Computed values

H-terminated Si(110) except at the reaction site, reaction BH3(g) → BH2* + H* (dissociative adsorption; BH2 goes to the Ge atom and H to the Si atom) at two bonded surface atoms (bare Si and bare Ge), slab model with a 1.25 nm² lateral cell by HSE06-D3(BJ)//r2SCAN+rVV10 with a ωB97M-V cluster correction (remark: not checked against measurements) => energy of adsorption before reaction, with negative values for bound states -1.45 eV, energy change on going from the separated reactants to the product -1.86 eV
amorphous phase of In-Ga-Zn-O with 3:2:1 cation stoichiometry, In atom (bonded to 6 O; 3.79 Å from the defect) at an O vacancy (charge 0; the missing O was bonded to 3 In and 1 Ga; nearest metals Ga at 1.4 Å, In at 1.8 Å, In at 2.3 Å, In at 2.9 Å and Ga at 3.7 Å) by HSE06 on r2SCAN geometries (remark: such values missed their lab check, which had only other elements; a learned potential made the glass; the structure isn't a minimum in HSE06) => ¹¹⁵In C_Q 103 MHz
SiF2 adsorbed on Si-terminated C54-TiSi2(111) by rev-vdW-DF2 (remark: this method missed its lab check) => adsorption energy E_ads (negative = bound) -1.66 eV, ΔEf (vs. HF(g), SiH4(g), H2(g)) -2.76 eV
gas-phase reaction SMe2 → SMe + Me by a collision-limit estimate on ωB97M(2)//PBE0-D3(BJ) (remark: not checked against measurements) => maximum possible log10 k∞ at 200 °C, k∞ in s⁻¹ -15.8, maximum possible log10 k∞ at 300 °C, k∞ in s⁻¹ -9.9, maximum possible log10 k∞ at 400 °C, k∞ in s⁻¹ -5.7
added Tl atom in a-Si3N4, EF at midgap by DFT (r2SCAN) (remark: not checked against measurements; a learned potential made the glass; the guest binds to a flaw of the glass in some cells) => energetically favoured charge state 1 e
gas-phase protolysis IrCp(CO)2 + N2H4 → Ir(NH2NH)(CO)2 + CpH by transition-state theory with Eckart tunneling on r2SCAN-D4//ωB97X-D3(BJ) (remark: the same calculation in ωB97M-V missed its lab check on rates) => base-10 logarithm of the limiting high-pressure rate constant k∞ in cm³ molecule⁻¹ s⁻¹ at 100 °C -25.7, base-10 logarithm of the limiting high-pressure rate constant k∞ in cm³ molecule⁻¹ s⁻¹ at 200 °C -23.3, base-10 logarithm of the limiting high-pressure rate constant k∞ in cm³ molecule⁻¹ s⁻¹ at 300 °C -21.7, base-10 logarithm of the limiting high-pressure rate constant k∞ in cm³ molecule⁻¹ s⁻¹ at 400 °C -20.6
In-Ga-O in the amorphous phase (In:Ga at. ratio 1:5), O atom (bonded to 3 Ga; 3.26 Å from the defect) at an O vacancy holding one H (charge -1; as H on metal; the missing O was bonded to 1 In and 3 Ga; nearest metals Ga at 1.5 Å, Ga at 2.1 Å, Ga at 2.1 Å, In at 2.3 Å and In at 3.5 Å) by DFT (r2SCAN) (remark: such values missed their lab check; a learned potential made the glass; metals trap two of the electrons, and in HSE06 such forms are almost never as stable as charge +1) => ¹⁷O quadrupolar coupling constant C_Q 5.21 MHz, asymmetry ηQ of the quadrupole coupling tensor 0.62
α-cristobalite SiO2(101) with 4.9 single silanols per nm², reaction O-SiH(NMe2)2* + OH → O-Si(NMe2)2(OH)* + H (ligand's substitution by a radical; following O-H* + SiH(NMe2)3 → O-SiH(NMe2)2* + HNMe2; the grafted Si is bonded to one O of the surface), 1.63 nm² cell by RPBE//r2SCAN+rVV10 (remark: not checked against measurements) => energy of reaction between isolated reactants and isolated products -1.26 eV, overall reaction energy at the best site found, separated reactants to separated products -1.58 eV, E_rxn with the gaseous product still adsorbed, relative to the separated reactants -1.21 eV, desorption energy of the gaseous product -0.05 eV
amorphous InGaZnO4 of low density (5.24 g/cm³), Ga atom (bonded to 4 O at 1.79 to 1.91 Å), defect-free, quenched sample 7 by HSE06 on r2SCAN geometries (remark: such values missed their lab check; a learned potential made the glass) => ⁷¹Ga C_Q -24.9 MHz
cubic Mo in Im-3m, No. 229, pair of substitutional aluminum atoms on the Mo sublattice, 108-site supercell, pair separation 4.46 Å, lattice-site separation 4.46 Å, 2 common host neighbors by PBEsol on rescaled r2SCAN geometries (remark: the same calculation in r2SCAN missed its lab check on indium's pairs in Cu and Ag; may not be converged with the k-mesh) => Eb (positive if bound) -0.038 eV
CuI(110), reaction Cu* + pyridine(g) → Cu(py)* (py = pyridine) at a top Cu atom (originally bonded to 3 I), 1.52 nm² cell by rev-vdW-DF2//r2SCAN+rVV10 (remark: not checked against measurements; includes a rearrangement of the surface) => ΔE_rxn for the ligand-uptake step -0.94 eV
Pca2_1 HfO2 (111) slab in vacuum (2 cation layers), polarization along c, H2O adsorbed on both sides, 4 per side per 45 Å² surface cell by HSE06 on r2SCAN+rVV10 geometries (remark: not checked against measurements; includes the effect of the field from its faces' net charge) => slab energy in excess of the bulk crystal and free H2O at 0 K, divided by the total area of both surfaces -0.189 J m⁻², energy above the monoclinic bulk (space group P21/c), with H2O referenced to the free molecule at 0 K -60.2 meV per cation